{"formula": "monoclinic HfO2", "case": "boron incorporated on the oxygen sublattice, Wyckoff position 4e, coordinated by 3 Hf and 1 O at an average distance of 2.19 Å", "xc": "r2SCAN", "Bader charge on B for defect charge state q = -3 [e]": -1.82}
{"formula": "amorphous Hf2Si2O5N2", "case": "reaction Si-N + NH3 → Si-NH2 + H-N of one molecule with one Si-N bond, at one 1.78 Å bond picked for a low transition state, with the attacked Si bonded to 2 O and 2 N, and the leaving N to 1 Si and 3 Hf at angles of 98°, 112° and 136° to the bond", "xc": "PBE0-D3(BJ) on r2SCAN+rVV10 geometries", "remark": "barely checked against measurements; a learned potential made the glass; probably about 0.2 eV too low, to judge by coupled cluster on molecules; the search is unsure in glasses with a metal; the highest of 2 saddles; a higher saddle may lie on the way", "energy of the transition state with respect to the separated reactants (free molecule and glass) [eV]": -0.27}
{"formula": "a-Si4O5N2", "case": "reaction Si-O + H2O → Si-OH + H-O of one molecule with one Si-O bond, single site chosen for low product energy, bond length: 1.67 Å, attacked Si coordination: 3 O + 1 N, leaving O coordination: 2 Si, bond angle at that O: 91°", "xc": "r2SCAN on r2SCAN+rVV10 geometries", "remark": "the same calculation in r2SCAN+rVV10 missed its lab check on reaction energies; a learned potential made the glass", "reaction energy ΔE referenced to the isolated molecule and the bare glass, negative if favorable [eV]": -0.97}
{"formula": "amorphous Si3N4 with 4.3 NH2 and 4.3 NH per 100 Å² of surface", "case": "TiCl4 adsorbed on a full inhibitor layer of acetic acid (bound by AcOH + NH2* → C2H3O2* + NH3; 4.3 per nm²), 1.16 nm² supercell, gas pressure 10 Pa", "xc": "transition-state theory on rev-vdW-DF2//r2SCAN+rVV10", "remark": "not checked against measurements; one patch of a glass that a learned potential made; the slab has a lower form; with estimated vibrations", "log10 θ_mol,eq (fractional, non-reactive) at 250 °C": -5.6}